First-principles data

HSE06 predicts that MgSc2O4 in Cmce has a volume of 12 Å³ per atom.
HSE06 gives Ga2AlPSb2 in I-4m2 (remark: doubtful: it includes the strain energy of another functional's geometry) an energy of formation of -0.3 eV per atom.
PBEsol predicts that LiZn2AlSe4 in I-42m has a calculated smallest direct gap of 1.971 eV.
r2SCAN predicts that Sc2InAlN4 in P2/m (remark: doubtful) has a hole mass (harmonic mean over directions) of 0.488 m_e.
PBEsol gives Si4Ge3Sn in Cm (-3% biaxial strain in the (001) plane, other dimensions held) (remark: without LO-TO splitting) a top optical phonon of 517 cm⁻¹.
PBEsol gives In6PAs4Sb in P3m1 a bulk modulus of 54 GPa.
PBEsol predicts that Zn4S3O in P63mc has a highest zone-centre vibration of the computed cell of 449.8 cm⁻¹ and an energy of mixing from ZnO and ZnS in the P63mc structure of 44.94 meV/atom.
PBEsol gives InGa5BAs7 in R3m (uniaxial strain ε = +3% along [0001]) (remark: without LO-TO splitting) a top optical phonon of 592 cm⁻¹.